Computed values

- cubic PdCa8 (Fm-3m): PET-OMat-S (machine-learned potential) longitudinal speed of sound in a polycrystal 3.891 km/s, transverse speed of sound in a polycrystal 2.088 km/s, elastic Debye temperature 204.0 K
- monoclinic PbSnPd6Mg4 (C2/m): DFT-r2SCAN density of states within about 0.4 eV of the Fermi level 0.346 states/eV per atom
- trigonal GaCoRbF6 (P312): DFT-PBEsol volume 16.2 Å³ per atom
- K2SnAs2 (Ibam): DFT-HSE06 lattice constant a 7.311 Å, lattice constant b 13.47 Å, lattice constant c 6.948 Å, density 3.365 g/cm³, mean distance to the nearest neighbour 2.930 Å, shortest distance from K to its first shell of neighbours 3.381 Å
- tetragonal PtRh5Fe2 (I4/mmm): TPSS net moment 0.98 μB per atom
- Fe4Co3 (I4/mmm), at 12 GPa: PBEsol+DMFT largest lasting moment of a d shell in the paramagnet 2.095 μB, largest instantaneous moment of a d shell 2.487 μB
- trigonal PdCo2La6 (P-31c): DFT-r2SCAN volume 33.0 Å³ per atom
- hexagonal TiHfAs (P-62m), in the unit cell of HfTiP: TASK density of states within about 0.2 eV of the Fermi level 0.778 states/eV per atom
- tetragonal HgPb2S3 (I4/mmm): DFT-PBEsol density of states within about 0.2 eV of the Fermi level 0.114 states/eV per atom
- hexagonal Ni3HoB2 (P6/mmm): MACE-MPA-0 (machine-learned potential) (remark: not the ground state) volume 11.1 Å³ per atom
- trigonal SnCsSbBr6 (P312): SCAN theoretical smallest direct gap 2.811 eV
- orthorhombic Nb2ZrC2 (Immm): DFT-PBEsol (remark: without LO-TO splitting) top optical phonon 629 cm⁻¹
- monoclinic Zn2LaSrSi2 (C2/m): DFT-r2SCAN energy of formation -0.61 eV per atom
- rhombohedral Hf2BiKO6 (R3): DFT-PBEsol (remark: doubtful: two programs disagree under PBEsol) bulk modulus 123 GPa
- monoclinic Sn3Ni8 (C2/m): DFT-PBEsol elastic Debye temperature 349.6 K
- orthorhombic NiCo2Ru3WTi (I212121), pressure: 8 GPa: vdW-DF-cx theoretical band gap 0.00 eV